Simulation summary

Task: estimate the r2SCAN+rVV10 result for YAgTe2 (P3m1, No. 156).
Answer: shear modulus μ 13 GPa and elastic modulus (E) 35 GPa

Q: What does DFT-r2SCAN give for a neutral Sn vacancy in Sr3RhSn3 (C2/m) (Sn-rich)?
A: The formation energy is 1.75 eV.

Q: What does DFT-r2SCAN give for Cu3Sn3S8 (R-3m, No. 166)?
A: The volume is 19.8 Å³ per atom.

Q: What does DFT-r2SCAN give for L12 NdPt3 (remark: 4f moments left out)?
A: The magnetic moment per atom is 0.00 μ_B/atom.

Task: estimate the r2SCAN+rVV10 result for Na15Ba12HfAs16 (P1, No. 1).
Answer: volume 28.1 Å³ per atom

Q: What does the study of doping limits (r2SCAN, against HSE06's band edges) give for Cd4SiS6 (Cc, No. 9)?
A: The E_CBM − E_pin for n-type doping is -0.30 eV and the p-type doping limit above the VBM is 0.70 eV.

Q: What does DFT-r2SCAN give for SrSn3Se4 (Pm, No. 6)?
A: The volume is 28.7 Å³ per atom.

Q: What does r2SCAN+rVV10 give for the (103) surface of AgMgGaTe3 (I-42d, No. 122)?
A: The γ_surf is 0.52 J/m².